First-principles data

crystal & case & theory & remark & result \\
\hline
balanced reaction IrF₆(g) + 3 CH₃CH₂I(g) ⟶ Ir(s) + 3 HI(g) + 6 HF(g) + 3 C₂H₂(g) & - & rev-vdW-DF2 & this method missed its lab check, putting depositions too far uphill & electronic contribution to the reaction energy 3.83 eV; Gibbs reaction energy at 200 °C, all gases at 1 bar each -2.39 eV; Gibbs reaction energy at 300 °C, all gases at 1 bar each -3.52 eV; Gibbs reaction energy at 400 °C, all gases at 1 bar each -4.66 eV \\
an adlayer of CN on Si-terminated TiSi(210) (axes b < c < a) & 0.97 nm² cell & rev-vdW-DF2 & not checked against measurements; at best metastable in rev-vdW-DF2; a forced packing, past saturation & mean energy of formation per adspecies at a surface density of 13.3 nm⁻², relative to CH₄(g), NH₃(g) and H₂(g) 3.31 eV \\